DFT results

1. wurtzite aluminum antimonide: r2SCAN+rVV10, quasi-harmonic to first order orientationally averaged coefficient of linear thermal expansion α at room temperature from r2SCAN with van der Waals interactions 4.3 10⁻⁶/K, mean linear CTE (300–1000 K, r2SCAN) 4.9 10⁻⁶/K, average Grüneisen parameter at room temperature (r2SCAN) 0.56, αV BT (300 K, r²SCAN) 0.72 MPa/K [measured: AlSb (F-43m): Grüneisen parameter 0.6 (high-temperature value, thermal expansion); AlSb (zincblende, F-43m): linear thermal expansion coefficient 3.7 10⁻⁶/K (300 K)]